* M-phase (P21/c) Hf0.5Zr0.5O2 (100) film with 6 layers of metal ions and vacuum on both sides, Hf and Zr on alternate atomic planes, top and bottom surfaces each with 2 O exchanged for 2 NH per 27 Å² cell: r2SCAN+rVV10 (remark: not checked against measurements) average Bader charge per cation in cation layer 1 from each surface, both sides averaged 2.51 e, average Bader charge per cation in cation layer 2 from each surface, both sides averaged 2.62 e, average Bader charge per cation in cation layer 3 from each surface, both sides averaged 2.66 e
* M-phase (P21/c) HfO2 (111) film with 5 layers of metal ions and vacuum on both sides, bare surfaces: r2SCAN+rVV10 (remark: not checked against measurements) average Bader charge per cation in cation layer 1 from each surface, both sides averaged 2.62 e, average Bader charge per cation in cation layer 2 from each surface, both sides averaged 2.65 e, average Bader charge per cation in cation layer 3 from each surface, both sides averaged 2.65 e
* a free-standing (110) film of 8 cation layers cut from tetragonal (P42/nmc) ZrO2, indexed on a 3.6 × 3.6 × 5.2 Å cell, bare: r2SCAN+rVV10 (remark: not checked against measurements; it may have no barrier to the lower form; only metastable) average Bader charge per cation in cation layer 1 from each surface, both sides averaged 2.61 e, average Bader charge per cation in cation layer 2 from each surface, both sides averaged 2.68 e, average Bader charge per cation in cation layer 3 from each surface, both sides averaged 2.68 e, average Bader charge per cation in cation layer 4 from each surface, both sides averaged 2.68 e